First-principles data

When a neutral Ag-on-Al antisite (next to 3 Ag and 9 Al) in Ag3Al5 [P2/m] (32-atom cell) is calculated with DFT (r2SCAN), the mean outward displacement of first-shell atoms from the defect site is 0.017 angstrom and the max. displacement of host atoms is 0.046 angstrom.
When a neutral As-on-In antisite defect (site 1 of 3) in As1 In6 N5 [P31m, trigonal] (36 atoms/cell) is calculated with DFT (r2SCAN), the mean outward displacement of first-shell atoms from the defect site is -0.312 angstrom and the max. displacement of host atoms is 0.314 angstrom.